First-principles data

We ran r²SCAN on the vacancy-sulfur pair (V_O–S_O) in zinc monoxide (ZnO) (charge 0, Cs symmetry, atom: the defect's S, with 4 Zn as neighbours) and found that its largest principal self-force constant with all other atoms frozen is 13.0 eV/Å², its on-site IFC (intermediate axis, other atoms fixed) is 12.6 eV/Å² and its on-site force constant along the softest direction (all other atoms fixed) is 12.3 eV/Å².
When the oxygen-oxygen pair (O_F–O_F) in fluorite calcium difluoride (0 charge state, mmm symmetry) is calculated with PBEsol at r2SCAN's lattice, the O–O bond length at the defect is 1.515 Å.
When a P vacancy near the interface of HfO2 on In-terminated InP(001) (8.0 Å into the InP from interface 1, the upper cation-terminated (001) face of InP against HfO2, at a site bonded to 4 In) is calculated with r²SCAN (remark: one site in one model; a metastable level in HSE06; not converged with the cell's size; the same calculation in HSE06 missed its lab check), the E(+3/+2) − EV, with EV of InP is 0.13 eV and the E(+1/0) − EV, with EV of InP is 0.85 eV.
We ran rev-vdW-DF2 on a ZrSSe (S-Zr-Se from the bottom) on SnSe2 bilayer with the SnSe2 layer on AbC and the ZrSSe layer on BcA sites (stacking listed bottom to top, anions in uppercase, layers strained to a common in-plane lattice constant) (remark: not checked against measurements) and found that its potential step ΔV (upper minus lower vacuum) is -10.4 mV, its interlayer shear mode (SM) frequency for rigid layers is 11.0 cm^-1 and its LB mode frequency (rigid-layer approximation) is 29.5 cm^-1.
When CH3CHOH adsorbed on Ru(0001) precovered with 1.3 hfac per nm² (1.59 nm² cell, hfac: hexafluoroacetylacetonate) is calculated with r2SCAN+rVV10//rev-vdW-DF2 (remark: the same calculation in rev-vdW-DF2 missed its lab check on clean surfaces; the clean surface's cell may differ in width), the E_ads − E_ads(clean surface), positive if weaker is -0.19 eV.
We ran r²SCAN on a Ga atom (bonded to 4 O at 1.81 to 1.86 Å) (the lower in coupling of 2 such) in amorphous indium gallium oxide with an atomic In:Ga ratio of 1:5 (no defects, quench #3) (remark: such values missed their lab check; a learned potential made the glass) and found that its ⁷¹Ga quadrupole coupling C_Q (eQV_zz/h) is -16.7 MHz and its EFG tensor asymmetry is 0.20.
When Al(N(CH3)2)2Cp adsorbed on Al/Cu-terminated η2-CuAl(001) (axes b < c < a) is calculated with rev-vdW-DF2 (remark: an adsorbate's ring lies on the surface, and has nearly left its metal), the vibrational zero-point energy change accompanying adsorption is 0.03 eV, the net adsorbate charge (Bader partitioning of the electron density) is -1.66 e, the Δφ on adsorption at 1.48 nm² per adsorbate is -0.76 eV and the highest adsorbate normal-mode frequency (harmonic approximation) is 3076 cm^-1.
We ran PBE0-D3(BJ)/SMD//B3LYP-D4 on W–O bond cleavage in WO2(OH)-OWO2OH (a cluster model of WO3) by H3PO4 in aqueous solution (no further explicit solvent waters, etchant at 1 M, metal binds the new group first) (remark: this method missed its lab check; the change with temperature is unreliable; rough, as its top isn't a saddle; the metal has fewer neighbors than in many solids, so may react far more easily than its film; the metal may hold too few waters; ωB97M-V's barriers on metals are below measured ones; forms with a further bridge, which can be much lower, were left out) and found that its log10 of the Eyring rate constant per bond (s⁻¹) at 80 °C and 1 M etchant is 9.0 and its log10 of the Eyring rate constant per bond (s⁻¹) at 160 °C and 1 M etchant is 9.2.
We ran r²SCAN on an O atom (bonded to 3 In at 2.06 to 2.16 Å) in amorphous indium zinc oxide with an atomic In:Zn ratio of 2:1 (no defects, quench #5) (remark: such values missed their lab check; a learned potential made the glass) and found that its ¹⁷O quadrupolar coupling constant C_Q is 5.21 MHz and its EFG tensor asymmetry is 0.53.
When a Zn atom (with a share of the trapped electrons; neighbours O at 1.96, 2.00 and 2.17 Å; nearest metal Ga at 2.47 Å; 1.97 Å from the defect) at an O vacancy (charge 0; the missing O was bonded to 1 Ga and 3 Zn; nearest metals Ga at 1.4 Å, Zn at 2.0 Å, Zn at 2.4 Å, Zn at 2.5 Å and Ga at 3.4 Å) in amorphous Ga-Zn oxide (Ga:Zn = 1:2) is calculated with r²SCAN (remark: a learned potential made the glass; includes a lasting rearrangement of the glass), the change in s-orbital occupation in the atomic sphere relative to the same atom in the defect-free structure is 0.07.
We ran GGA-PBEsol on polar orthorhombic Hf0.5Zr0.5O2 (space group 29) with cation-site Ga at 12.5% and compensating O vacancies on 3.12% of the O sublattice ((111) film, 0% biaxial strain, one Hf14Zr14Ga4O62 SQS, lowest-barrier unconstrained switching path found, 32 f.u.) (remark: not checked against measurements) and found that its switching barrier Eb is 69.5 meV per formula unit.
When niobium at the silicon position in zinc blende Si0.5Ge0.5 (an ordered alloy, charge -1, spin 1, about Td symmetry, nucleus: Si with 4 Ge at 2.40 Å, 6.79 Å from the atom with the most spin, mean of 12 alike, the higher in isotropic coupling's size of 2 such) is calculated with HSE, the Voronoi spin population of the atom is 0.000 electrons.
When Au on Si's site next to Bi on Si's site in diamond cubic Si (Fd-3m) (net spin 0 μB at charge 0 and 1 μB at charge -1) is calculated with HISS (remark: the spin is unsure; this method missed its lab check), the (−1/0) CTL above the VBM is 0.87 eV and the (−1/0) CTL below the CBM is 0.56 eV.
When the reaction Se-Se + HBr → Se-Br + H-Se of one molecule with one Se-Se bond in amorphous-phase GeSe2 (single bond picked as typical, 2.34 Å, attacked Se with Se/Ge neighbour counts 1/1, leaving Se with Se/Ge counts 1/1, angle 102° to the bond) is calculated with PBE0-D3(BJ) on r2SCAN+rVV10 geometries (remark: barely checked against measurements; a learned potential made the glass; probably about 0.2 eV too low, to judge by coupled cluster on molecules; the highest of 2 saddles; the attacked bond doesn't fully break), the barrier height ΔE‡ relative to the infinitely separated molecule and glass is 1.42 eV and the transition-state energy above the molecule's lowest state beside the bond is 2.00 eV.
When bismuth at the silicon position in β-trisilicon tetranitride (charge 0, spin 1/2, about Cs symmetry, nucleus: Si with 4 N at 1.67 to 1.75 Å, 1.67 Å from the atom with the most spin, mean of 2 alike) is calculated with PBEsol on HSE06 geometries (remark: this charge is never the stable one; the isotropic part lacks core polarization), the isotropic part of the ²⁹Si hyperfine tensor is 5.25 MHz and the anisotropic ²⁹Si hyperfine constant b (A∥ = a + 2b) is -1.05 MHz.
When the magnesium-indium pair (Mg_Ga–In_Ga) in monoclinic gallium sesquioxide (charge +1, spin 1, on the Ga site with 6 O at a mean 2.00 Å and the Ga site with 6 O at a mean 2.00 Å, about C1 symmetry, nucleus: Mg with 6 O at 1.96 to 2.15 Å, part of the defect, 2.15 Å from the atom with the most spin) is calculated with PBEsol on HSE06 geometries (remark: the isotropic part lacks core polarization), the ²⁵Mg isotropic hyperfine coupling constant is 1.67 MHz and the axial component b of the ²⁵Mg hyperfine tensor (A∥ = A_iso + 2b) is 0.05 MHz.